Computed values

crystal  theory  remark  energy barrier of the proposed pathway from the isolated adsorbed reactants [eV]
TiBr2* + H* → TiBr* + HBr* reaction on the (131) facet of C54-phase TiSi2 (Si/Ti-terminated, a < b < c)  optB88-vdW//rev-vdW-DF2  the same calculation in rev-vdW-DF2 missed its lab check; no saddle, and the path may rise further  2.75
surface reaction MoO2I2(ads) + Si(ads) → MoO2I(ads) + SiI(ads) on Mo(111)  optB88-vdW//rev-vdW-DF2  the same calculation in rev-vdW-DF2 missed its lab check; a bond is so stretched that an adsorbate may be little more than its pieces; no saddle, and the path may rise further; a reactant or product has no intact minimum  1.27